First-principles data

When tetragonal hafnium manganese boride (Hf2MnB2) (P4/mbm) is calculated with SevenNet-l3i5 (machine-learned potential) (remark: without LO-TO splitting), the highest Γ-point phonon frequency is 724 1/cm.

We ran GGA-PBEsol on Y3ScIn4 (P4/mmm) (remark: without LO-TO splitting) and found that its highest Γ-point phonon frequency is 189 1/cm.

When orthorhombic intermetallic NiIn2 (Fddd) is calculated with PET-OMat-S (machine-learned potential) (remark: without LO-TO splitting), the highest Γ-point phonon frequency is 200 1/cm.

We ran GGA-PBEsol on hexagonal vanadium gold aluminum carbide (V4AuAlC2) (P-6m2) (remark: without LO-TO splitting) and found that its highest Γ-point phonon frequency is 728 1/cm.

When tetragonal HgGa2Po4 (I-42m) is calculated with PET-MAD-S 1.6 (machine-learned potential) (remark: without LO-TO splitting), the highest Γ-point phonon frequency is 198 1/cm.

We ran rVV10 on Mn3PtS8 (R-3m) (remark: without LO-TO splitting) and found that its highest Γ-point phonon frequency is 333 1/cm.

When orthorhombic intermetallic Pt3Ni4 (Immm) is calculated with MACE-MPA-0 (machine-learned potential) (remark: without LO-TO splitting), the highest Γ-point phonon frequency is 218 1/cm.

We ran MACE-MPA-0 (machine-learned potential) on La3AuAl3Si2 (P-62m) (remark: without LO-TO splitting) and found that its highest Γ-point phonon frequency is 255 1/cm.

When tetragonal intermetallic ScHfRhZn (P4mm) is calculated with PET-OMat-S (machine-learned potential) (remark: without LO-TO splitting), the highest Γ-point phonon frequency is 231 1/cm.

We ran GGA-PBEsol on IrPdCuGa (F-43m) (remark: without LO-TO splitting) and found that its highest Γ-point phonon frequency is 217 1/cm.

We ran PET-MAD-S 1.6 (machine-learned potential) on TaIr2Cu (I4/mmm) (remark: without LO-TO splitting) and found that its highest Γ-point phonon frequency is 185 1/cm.

We ran PET-OMAD-S (machine-learned potential) on Hg3Zn2Te5 (Imm2) (remark: without LO-TO splitting) and found that its highest Γ-point phonon frequency is 179 1/cm.

We ran GGA-PBEsol on monoclinic Na2HOBr (P2_1/m) (remark: without LO-TO splitting) and found that its highest Γ-point phonon frequency is 3609 1/cm.

When Fe7Ga3 (C2/m) is calculated with PET-OMat-S (machine-learned potential) (remark: without LO-TO splitting), the highest Γ-point phonon frequency is 273 1/cm.

When rhombohedral MgPb4S2Se3 (R3m) is calculated with PET-OMat-S (machine-learned potential) (remark: without LO-TO splitting), the highest Γ-point phonon frequency is 253 1/cm.

We ran GGA-PBEsol on tetragonal intermetallic LaNi4In6 (I-42m) (remark: without LO-TO splitting) and found that its highest Γ-point phonon frequency is 252 1/cm.

We ran GGA-PBEsol on TiAlN (I-4m2) (remark: without LO-TO splitting) and found that its highest Γ-point phonon frequency is 665 1/cm.

When monoclinic InAl4As2Sb3 (Cm) is calculated with GGA-PBEsol (remark: without LO-TO splitting), the highest Γ-point phonon frequency is 340 1/cm.

We ran GGA-PBEsol on monoclinic tungsten titanium oxide (WTiO4) (P2_1) (remark: without LO-TO splitting) and found that its highest Γ-point phonon frequency is 714 1/cm.

We ran GGA-PBEsol on orthorhombic hafnium nickel silicide (HfNiSi3) (Cmmm) (remark: without LO-TO splitting) and found that its highest Γ-point phonon frequency is 524 1/cm.

When tetragonal intermetallic Zr6AuAg (I4/mmm) is calculated with GGA-PBEsol (remark: without LO-TO splitting), the highest Γ-point phonon frequency is 205 1/cm.

When tetragonal intermetallic Ni5CuAl4 (P4/mmm) is calculated with MACE-MPA-0 (machine-learned potential) (remark: without LO-TO splitting), the highest Γ-point phonon frequency is 339 1/cm.

When Pb3Sn2S4Se (I4mm) is calculated with PET-OMAD-S (machine-learned potential) (remark: without LO-TO splitting), the highest Γ-point phonon frequency is 208 1/cm.

When tetragonal intermetallic Ti2WRh (P4/mmm) is calculated with GGA-PBEsol (remark: without LO-TO splitting), the highest Γ-point phonon frequency is 322 1/cm.